r2SCAN+rVV10 predicts that BaCd2P2 (space group P-3m1, No. 164) has a total magnetic moment per atom of 0.0 μ_B/atom.
r2SCAN+rVV10 predicts that PdAu (space group I41/amd) has a volume per atom of 16 Å^3/atom.
r²SCAN predicts that NbGaAl6 (space group P4/mmm, No. 123) has a total magnetic moment per atom of 0.0 μ_B/atom.
HSE06 gives KAgMoS4 (space group I-4, No. 82) a calculated energy band gap of 2.0 eV.
r2SCAN+rVV10 gives Cu2MoI2Cl3 (space group Amm2, No. 38) a calculated lowest direct bandgap of 0.73 eV.
r²SCAN gives TiVS2 (space group P-3m1, No. 164) (nonmagnetic calculation) a B0 of 156 GPa.
PBE predicts that MnNbO4 (space group I4_1md, No. 109) has a total magnetic moment per atom of 0.0 μ_B/atom.
HSE06 gives SrCaCu2P2 (space group Pnnm, No. 58) a total magnetic moment per atom of 0.0 μ_B/atom.
r2SCAN+rVV10 gives RbSrBr3 (space group Cmcm, No. 63) a volume per atom of 36 Å^3/atom.
r²SCAN predicts that CsFeVSe4 (space group I-4, No. 82) has a volume per atom of 30 Å^3/atom.
HSE06 predicts that RaBaPbTeO6 (space group R3, No. 146) has a calculated energy band gap of 3.1 eV.
r2SCANh gives Li2BeCl4 (space group I-42m, No. 121) an E_f of -1.9 eV/atom. As measured, Li2BeCl4 (phase not stated) has a formation enthalpy of -1320 kJ/mol (298 K).